{"formula": "MnCoTe2", "sg": "P-4m2", "xc": "HSE06", "remark": "doubtful", "calculated band gap [eV]": 0.25}